According to r²SCAN+rVV10, the D0a Cu3Al (100)/cubic PbSe (111) interface (remark: this method failed a lab check: work of separation) has a work of separation of 0.562 J/m². According to r²SCAN+rVV10 with HSE06 band edges, an orthorhombic Ag2SeO4 (011)/cubic PtP2 (110) heterostructure has a valence offset (film less substrate) of -1.02 eV and a conduction offset (film less substrate) of -0.747 eV.